Crystal & Symmetry & Case & Functional & Remark & Result & expt. \\
\hline
titanium nitride & - & - & DFT (PBEsol) & - & density of states within about 0.2 eV of the Fermi level 0.401 states/eV per atom; mean Fermi velocity 7.366 10⁵ m/s & - \\
orthorhombic NiHfSi2 & Pmm2, no. 25 & - & AM05 & - & density of states within about 0.4 eV of the Fermi level 0.411 states/eV per atom & - \\
orthorhombic lead metagermanate & Cmcm, no. 63 & - & MACE-MPA-0+D3(BJ) (machine-learned potential) & - & shear modulus (Hill average) 60.32 GPa; Young's modulus (Hill average) 153.7 GPa; Poisson's ratio (Hill average) 0.274 & - \\
orthorhombic Cu3Ni & Cmmm, no. 65 & - & DFT (PBEsol) & - & density of states within about 0.2 eV of the Fermi level 0.522 states/eV per atom; mean Fermi velocity 4.754 10⁵ m/s & - \\
tetragonal Ti2LaKO6 & I-42m, no. 121 & - & GW (G0W0 from PBEsol) & - & calculated smallest direct gap 3.497 eV & - \\
NiAs-type manganese telluride & - & (0001) plane strained biaxially by -3% & DFT (PBE) & - & strain normal to the (0001) plane 2.585 % & - \\
3C-SiC & F-43m & +1% biaxial strain in the (001) plane & DFT (PBE) & - & mean electron mass 0.30 electron masses & unstrained SiC (zincblende, F-43m): electron mass = 0.31 m_e \\
AgTlSe2 & I41/amd & - & PET-OMat-S (machine-learned potential) & - & elastic Debye temperature 176.9 K & - \\
rhombohedral gallium oxide & R-3, no. 148 & under uniaxial strain of -2.4% in the [0001] direction & DFT (PBE) & doubtful: it includes the strain energy of another functional's geometry & energy relative to the unstrained cell 9.583 meV/atom & - \\
HoCoCd2Ga3 & P-4m2 & +1.5% biaxial strain in the (001) plane & DFT (PBE) & - & strain normal to the (001) plane -1.399 % & - \\
TiHfCN & R3m & - & SevenNet-l3i5 (machine-learned potential) & - & energy of formation -1.4 eV per atom & - \\
monoclinic ZrSSe & P21/m, no. 11 & - & DFT-LDA & - & calculated smallest direct gap 0.487 eV & - \\
trigonal VZrHfN3 & P3m1, no. 156 & (0001) plane strained biaxially by -0.8% & PET-OMat-S (machine-learned potential) & - & volume 11 Å³ per atom & - \\
Mg6SnZnSe8 & C2/m & -3% biaxial strain in the (001) plane, other dimensions held & DFT (PBE) & - & mean distance to the nearest neighbour 2.698 Å; shortest distance from Se to its first shell of neighbours 2.661 Å; longest distance from Se to its first shell of neighbours 2.867 Å & - \\
SiGe & R3m & -0.5% biaxial strain in the (0001) plane & DFT (PBE) & - & lowest optical phonon at the zone centre (negative if imaginary) 85.87 cm⁻¹ & - \\
tetragonal Li4AsH & I41/a, no. 88 & - & PW91 & - & hole mass (harmonic mean over directions) 0.951 m_e & - \\